DFT results

Formula, Case, Method, Remark, Total detachment energy of 2 H to free atoms at unchanged charge state +1 [eV]
O vacancy with added 2 H near the interface of SiO2 on the polar faces of 4H-SiC, "0.7 Å inside the amorphous SiO2 layer from interface 2, which it forms with the C face ((000-1)) of 4H-SiC", r2SCAN meta-GGA, one site in one model; the passivant doesn't stay bonded at the defect; its depth differs with its charge; not checked against measurements, 4.14